CaY2Te4 [P2/m] was studied in HSE06, where its volume per atom equals 35 Å³ per atom.

Within r2SCAN+rVV10, Be5Te3Se2 [C2] is found to have a magnetic moment per atom of 0.0 μB/atom.

Pd3Se2 [R32] was studied in r2SCAN+rVV10, where its formation enthalpy equals -0.3 eV atom⁻¹.

Ba15MoP48 [P1] was studied in r2SCAN+rVV10 (remark: the magnetic order is undecided), where its magnetic moment per atom equals 0.0 μB/atom.